Calculated properties

| crystal | symmetry | theory | volume [Å³ per atom] |
|---|---|---|---|
| Zr₆N | P-31m | r2SCAN-L | 20.7 |